DFT results

r2SCAN predicts that ThNi2B2 in C2/c (NSP calculation) has a formation enthalpy of -0.52 eV/atom.

r2SCAN+U predicts that KU2O6 in P4/nmm has a density ρ of 6.69 g/cm3 and a formation energy ΔEcp relative to the most competing phases of 32 meV/atom.

r2SCAN+rVV10 predicts that SnAsTe in P-3m1 has a formation enthalpy of -0.07 eV/atom.

PBE gives HfPtSi in Pnma a compression modulus of 191 GPa.

r2SCAN predicts that CaTi2O5 in P-1 has a density ρ of 3.60 g/cm3, a formation energy ΔEcp relative to the most competing phases of 5 meV/atom and a cohesive energy of 6.60 eV/atom.

r2SCAN gives KInO2 in I-42d a formation enthalpy of -1.71 eV/atom.

r2SCAN+U predicts that SrCuFe2O5 in Cmcm has a V/N of 11.2 A^3/atom.

HSE06 predicts that Rb2PoI6 in I4/m has a computed lowest direct bandgap of 2.62 eV.

r2SCAN+rVV10 predicts that FeCl3 (iron(III) chloride) in P63/mcm has a formation enthalpy of -1.10 eV/atom. In experiments on FeCl3 (R-3), the formation enthalpy is -96.4 kcal/mol, or -1.05 eV/atom (291 K).

r2SCAN predicts that C14 MgCo2 in P63/mmc has a largest atom-resolved magnetic moment of 1.87 Bohr magnetons, a spontaneous magnetization of 0.94 T, an unsigned degree of spin polarisation at EF of 61 % and an E(lowest non-FM order) − E(FM) of 67 meV per magnetic atom.

r2SCAN gives GdBeGa in P-6m2 a compression modulus of 78 GPa.

r2SCAN+rVV10 gives InSnTe in P4/nmm a V/N of 29.9 A^3/atom.